Computed values

Crystal  Case  Method  Remark  Result
wet-chemical oxidation of the Si-Si bond in the silicon model cluster SiH₃-SiH₃ by aqueous H₂O₂  explicit solvation by 6 extra waters, 1 molar etchant, oxidation in more than one elementary step  PBE0-D3(BJ)/SMD//B3LYP-D4  this method missed its lab check; the change with temperature is unreliable  decadic logarithm of the Eyring–Polanyi rate per bond in s⁻¹ at 80 °C with etchant at 1 mol dm⁻³ -5.1
aqueous cleavage of the Si-C bond of Si(OH)F2-CH2SiH3 (a cluster model of SiC or SiCO) by water (helped by ethylenediamine)  3 extra explicit H2O, [etchant] = 1 M, associative pathway  r2SCAN-D4/SMD//B3LYP-D4  this method missed its lab check  ΔGRC relative to isolated reactants (T = 25 °C) -13.8 kJ mol⁻¹; Gibbs energy of activation for TS1 measured from the separated reactants (Si-O formation and H transfer, 25 °C) 41.7 kJ mol⁻¹; free energy of the adduct intermediate relative to the isolated reactants at 25 °C -17.3 kJ mol⁻¹; G(TS2) − ΣG(isolated reactants) for Si–C breaking with 2 H transfers at 25 °C 104.2 kJ mol⁻¹; G(product complex) − G(separated reactants) at 25 °C -99.5 kJ mol⁻¹